Computed values

1. Nb2WReSe8 (Pmm2), neutral Re antisite on the Se site (site 4 of 4), supercell of 24 atoms: HSE12 net spin magnetic moment per cell 1 Bohr magnetons, largest on-site spin moment 0.692 Bohr magnetons
2. Sn3O4 (P21/c), Cu substituting for Sn (6-fold site), 1 in 12: DFT (LDA) (remark: doubtful) net spin magnetic moment per cell 0.000 Bohr magnetons, largest on-site spin moment 0.000 Bohr magnetons
3. Mg2CdZn4O7 (R3m), neutral Zn vacancy (site 1 of 4), 42-atom cell: rMS-RPBEl net spin magnetic moment per cell 2 Bohr magnetons, largest on-site spin moment 0.373 Bohr magnetons
4. rock-salt SnSe (Fm-3m), W replacing Sn, substituted fraction x = 1/16: MS1 (remark: doubtful: the moment doesn't fit the electron count, so bands are partly filled on this k-mesh) net spin magnetic moment per cell 3.295 Bohr magnetons, largest on-site spin moment 2.003 Bohr magnetons
5. scheelite-type BaWO4, Lu replacing Ba, substituted fraction x = 1/4: TASK (remark: doubtful) net spin magnetic moment per cell 1 Bohr magnetons
6. Rb3FeO3 (C2/m), N substituting for O (5-fold site), 1 in 12: DFT-PBEsol net spin magnetic moment per cell 1 Bohr magnetons, largest on-site spin moment 3.371 Bohr magnetons
7. BaCa2Ti2H14 (I4/mmm), neutral H vacancy (2-fold site), supercell of 38 atoms: r2SCAN+rVV10 net spin magnetic moment per cell 1 Bohr magnetons, largest on-site spin moment 0.468 Bohr magnetons
8. NaAcTe2 (R-3m), neutral Li interstitial, 28-atom cell: HSEsol (remark: doubtful) net spin magnetic moment per cell 1 Bohr magnetons